Computed values

When an intermediate of the gas-phase silylation Rh(acac)(cod) + SiH2Cl2 → Rh(SiHCl2)(cod) + Hacac (singlet, whose only reacting bonds are the old Rh-O and the new Rh-Si; Hacac: acetylacetone (enol), acac: acetylacetonate, cod: 1,5-cyclooctadiene) is calculated with ωB97X-D3(BJ), the Rh-O distance (bond that the reaction breaks) is 2.04 Å, the Rh-O Mayer bond order (bond that the reaction breaks) is 0.82, the H-Si distance (bond that the reaction breaks) is 2.49 Å, the H-Si Mayer bond order (bond that the reaction breaks) is 0.08, the Rh-Si distance (bond that the reaction forms) is 2.26 Å and the Rh-Si Mayer bond order (bond that the reaction forms) is 0.93.

When the reactant complex of the gas-phase protolysis Rh(hfac)(CO)2 + HN(CH3)2 → Rh(N(CH3)2)(CO)2 + Hhfac (singlet; Hhfac: hexafluoroacetylacetone (enol), hfac: hexafluoroacetylacetonate) is calculated with ωB97X-D3(BJ), the Rh-O distance (bond that the reaction breaks) is 2.08 Å, the Rh-O Mayer bond order (bond that the reaction breaks) is 0.40, the H-N distance (bond that the reaction breaks) is 1.02 Å, the H-N Mayer bond order (bond that the reaction breaks) is 0.92, the Rh-N distance (bond that the reaction forms) is 2.12 Å and the Rh-N Mayer bond order (bond that the reaction forms) is 0.41.

When the product complex of the gas-phase ligand exchange Rh(acac)(cod) + BCl3 → Rh(cod)Cl + BCl2OC(CH3)(CHC(CH3)(O)) (singlet; acac: acetylacetonate, cod: 1,5-cyclooctadiene) is calculated with ωB97X-D3(BJ), the Rh-O distance (bond that the reaction breaks) is 3.09 Å, the Rh-O Mayer bond order (bond that the reaction breaks) is 0.00, the B-Cl distance (bond that the reaction breaks) is 3.64 Å, the B-Cl Mayer bond order (bond that the reaction breaks) is 0.00, the Rh-Cl distance (bond that the reaction forms) is 2.35 Å and the Rh-Cl Mayer bond order (bond that the reaction forms) is 0.72.

We ran ωB97X-D3(BJ) on the transition state of the gas-phase protolysis Rh(hfac)(CO)2 + N2H4 → Rh(NH2NH)(CO)2 + Hhfac (singlet path, step 1 of 2; Hhfac: hexafluoroacetylacetone (enol), hfac: hexafluoroacetylacetonate) and found that its Rh-O distance (bond that the reaction breaks) is 2.39 Å, its Rh-O Mayer bond order (bond that the reaction breaks) is 0.16, its H-N distance (bond that the reaction breaks) is 1.05 Å, its H-N Mayer bond order (bond that the reaction breaks) is 0.87, its Rh-N distance (bond that the reaction forms) is 2.04 Å and its Rh-N Mayer bond order (bond that the reaction forms) is 0.76.

When the reactant complex of the gas-phase ligand exchange Rh(hfac)(CO)2 + AlCl3 → RhCl(CO)2 + Al(hfac)Cl2 (singlet; hfac: hexafluoroacetylacetonate) is calculated with ωB97X-D3(BJ), the Rh-O distance (bond that the reaction breaks) is 2.10 Å, the Rh-O Mayer bond order (bond that the reaction breaks) is 0.51, the Al-Cl distance (bond that the reaction breaks) is 2.13 Å, the Al-Cl Mayer bond order (bond that the reaction breaks) is 1.04, the Rh-Cl distance (bond that the reaction forms) is 2.96 Å and the Rh-Cl Mayer bond order (bond that the reaction forms) is 0.19.